- Zn8AuAg3Ti4 in I4/mmm, no. 139: MACE-MPA-0 (machine-learned potential) E_form -0.1 eV/atom
- Hf5C4N in I4/m, no. 87: r2SCAN E_form -1.3 eV/atom